According to PET-OMat-S+D3(BJ) (machine-learned potential), AgSnSb (space group #216) (+2.25% uniaxial strain along [001], other dimensions held) has an energy relative to the unstrained cell of 3.311 meV/atom and a uniaxial stress, positive in tension of 1.702 GPa. At the r2SCAN+D3(BJ) level, In2Bi2Se5 (space group P-3m1) (-4.5% biaxial strain in the (0001) plane, other dimensions held) shows an energy relative to the unstrained cell of 43.11 meV/atom and a mean in-plane stress, positive in tension of -6.351 GPa. According to DFT (PBEsol), hexagonal zinc telluride (space group #186) (+4.5% uniaxial strain along [0001], other dimensions held) has an energy relative to the unstrained cell of 14.90 meV/atom and a uniaxial stress, positive in tension of 4.076 GPa. At the PET-OMAD-S (machine-learned potential) level, ordered In0.8Ga0.2As0.8Sb0.2 (space group #119) (+1.5% biaxial strain in the (001) plane) shows an energy relative to the unstrained cell of 2.470 meV/atom and a mean in-plane stress, positive in tension of 0.905 GPa. According to PBEsol+D3, rock-salt sodium fluoride (space group #225) (+1.5% biaxial strain in the (111) plane) has an energy relative to the unstrained cell of 1.506 meV/atom and a mean in-plane stress, positive in tension of 1.286 GPa. According to HSE06 hybrid DFT, Y3Ru2Ni (space group #123) (-1% biaxial strain in the (110) plane) has an energy relative to the unstrained cell of 2.422 meV/atom and a mean in-plane stress, positive in tension of -2.028 GPa. According to DFT (PBEsol), Ga2AlNP2 (space group I-4m2) (-3.6% biaxial strain in the (001) plane, other dimensions held) has an energy relative to the unstrained cell of 36.85 meV/atom and a mean in-plane stress, positive in tension of -10.10 GPa. According to Stillinger-Weber (force field), ordered Cd0.4Hg0.4Zn0.2Se (space group #8) (+1.5% biaxial strain in the (001) plane, other dimensions held) has an energy relative to the unstrained cell of 4.772 meV/atom and a mean in-plane stress, positive in tension of 1.851 GPa.